Computed values

Q: What does r2SCAN meta-GGA give for the Cs2Sr2TiNb2O10(100) surface (#42)?
A: The ionization potential is 2.77 eV.

Q: What does r2SCAN+rVV10 give for the cubic perovskite RbPaO3(100) surface?
A: The ionization potential is 4.29 eV.

Q: What does r2SCAN meta-GGA give for the Ag2BiF5(001) surface (#62)?
A: The ionization potential is 6.69 eV.

Task: estimate the r2SCAN+U result for the Cu2Ta4O11(10-1) surface (#15).
Answer: ionization potential 5.66 eV

Q: What does r2SCAN+rVV10 give for the NaTl4In5Se10(100) surface (#87)?
A: The ionization potential is 5.88 eV.

Q: What does r2SCAN+rVV10 give for the Ac2SbN(001) surface (#129)?
A: The ionization potential is 3.48 eV.

Q: What does r2SCAN meta-GGA give for the (10-10) surface of Zn3BN3 (P63/mmc)?
A: The ionization potential is 4.30 eV.

Task: estimate the r2SCAN meta-GGA result for the Ag2ScAlHf2Se8(001) surface (#17).
Answer: ionization potential 5.90 eV

Q: What does r2SCAN meta-GGA give for the (100) surface of YZr2O5Cl (P21/c)?
A: The ionization potential is 6.82 eV.

Q: What does r2SCAN meta-GGA give for the (103) surface of SrLa2Co2ThO8 (P4/mmm)?
A: The ionization potential is 4.18 eV.

Task: estimate the r2SCAN+rVV10 result for the BBO(001) surface (#60).
Answer: ionization potential 5.77 eV

Q: What does r2SCAN+rVV10 give for the Na6O(SO4)2(111) surface (#225)?
A: The ionization potential is 5.06 eV.

Q: What does r2SCAN+rVV10 give for the NaBiTe2(10-14) surface (#166)?
A: The ionization potential is 5.01 eV.

Task: estimate the r2SCAN meta-GGA result for the (100) surface of Mg2SnIrSbO8 (C2).
Answer: ionization potential 4.61 eV

Task: estimate the r2SCAN+rVV10 result for the CdAlSbTe(11-20) surface (#160).
Answer: ionization potential 5.31 eV

Task: estimate the r2SCAN+D4 result for the Ge3P2Se3(11-20) surface (#160).
Answer: ionization potential 4.88 eV